Formula & Space group & System & Functional & Remark & Result \\
\hline
orthorhombic La$_2$Ti$_2$O$_7$ & #36 & -1.5% biaxial strain in the (001) plane & PBE & - & longest distance from La to its first shell of neighbours 2.800 Å; strain normal to the (001) plane 2.284 % \\
orthorhombic LaScS$_3$ & #62 & - & PBEsol & - & longest distance from La to its first shell of neighbours 3.300 Å \\
monoclinic La$_4$Y$_2$O$_9$ & #12 & +1% biaxial strain in the (001) plane & PBE & - & longest distance from La to its first shell of neighbours 2.727 Å; strain normal to the (001) plane -1.408 % \\
LaYTa2O8 & P2 & +1% uniaxial strain along [010] & PBE & - & longest distance from La to its first shell of neighbours 2.714 Å \\
orthorhombic LaSO & #64 & -1.5% biaxial strain in the (001) plane & r2SCAN & - & longest distance from La to its first shell of neighbours 2.419 Å; strain normal to the (001) plane 1.107 % \\
LaP5 & P21/m & +1.5% biaxial strain in the (001) plane & PBEsol & doubtful: this method may have relaxed the cell to another structure than the given one & longest distance from La to its first shell of neighbours 3.329 Å; strain normal to the (001) plane -0.650 % \\
orthorhombic LaYTe$_6$ & #38 & +2.4% biaxial strain in the (001) plane & PBE+D3(BJ) & - & longest distance from La to its first shell of neighbours 3.372 Å; strain normal to the (001) plane -1.588 % \\
Ta$_{2}$ScLaO$_{8}$ & Cm, #8 & +1% (001) biaxial strain & PBEsol & - & longest distance from La to its first shell of neighbours 2.668 Å; strain normal to the (001) plane -0.569 % \\
FeB-type LaSi & - & at 1 GPa & PBEsol & - & longest distance from La to its first shell of neighbours 3.247 Å; change in volume -1.327 % \\
LaScBr4Cl2 & Pm & -0.75% uniaxial strain along [001] & r2SCAN & doubtful: the cell may not be fully relaxed & longest distance from La to its first shell of neighbours 3.497 Å; mean transverse strain -0.844 % \\
MgLa2TiO6 & P21/c & +1.6% uniaxial strain along [100] & PBEsol & - & longest distance from La to its first shell of neighbours 2.795 Å; mean transverse strain -0.513 % \\
orthorhombic CeLaZn$_4$ & #44 & +0.75% biaxial strain in the (001) plane & PBEsol & - & longest distance from La to its first shell of neighbours 3.768 Å; strain normal to the (001) plane -1.128 % \\
KLaTi2O6 & Amm2 & +0.5% biaxial strain in the (001) plane & PBEsol & - & longest distance from La to its first shell of neighbours 2.773 Å; strain normal to the (001) plane -0.337 % \\
monoclinic SrLa$_2$SnO$_6$ & #14 & at 3 GPa & PBEsol & - & longest distance from La to its first shell of neighbours 2.575 Å; change in volume -3.038 % \\
orthorhombic perovskite LaMnO$_3$ & - & - & r2SCAN & - & longest distance from La to its first shell of neighbours 2.800 Å \\
orthorhombic La$_2$Se$_2$HI & #25 & +1% biaxial strain in the (100) plane & PBEsol & - & longest distance from La to its first shell of neighbours 2.398 Å; strain normal to the (100) plane -0.364 % \\
orthorhombic La$_2$Co$_3$ & #64 & +1% biaxial strain in the (001) plane & PBEsol & - & longest distance from La to its first shell of neighbours 3.635 Å; strain normal to the (001) plane -1.802 % \\
orthorhombic LaMnSi$_2$ & #63 & -3% biaxial strain in the (100) plane & PBEsol & - & longest distance from La to its first shell of neighbours 3.319 Å; strain normal to the (100) plane 2.712 % \\
orthorhombic Ba$_2$LaCu$_3$O$_7$ & - & -2% biaxial strain in the (001) plane & r2SCAN & - & longest distance from La to its first shell of neighbours 2.496 Å; strain normal to the (001) plane 1.697 % \\
orthorhombic La$_2$LuAl$_3$O$_9$ & #65 & - & PBE & - & longest distance from La to its first shell of neighbours 2.788 Å \\
La2PdNiGa4 & Amm2 & -1% uniaxial strain along [010] & PBEsol & - & longest distance from La to its first shell of neighbours 3.422 Å; mean transverse strain 0.270 % \\
LaBi2 & Cmce & +2% biaxial strain in the (010) plane & PBEsol & - & longest distance from La to its first shell of neighbours 3.560 Å; strain normal to the (010) plane -0.882 % \\
Ba2LaNbO6 & C2/m & -0.75% biaxial strain in the (010) plane & r2SCAN & - & longest distance from La to its first shell of neighbours 2.382 Å; strain normal to the (010) plane 0.667 % \\
La2TiO5 & Pnma & -3% uniaxial strain along [100] & PBE & - & longest distance from La to its first shell of neighbours 2.583 Å; mean transverse strain 0.997 % \\